## MgMo₂CN₂ (space group P6₃/mmc, No. 194)
GGA-PBEsol results
magnetic moment: 0.0 μB/atom

## Sc₃C₄ (space group P4/m, No. 83)
r²SCAN results
magnetic moment: 0.0 μB/atom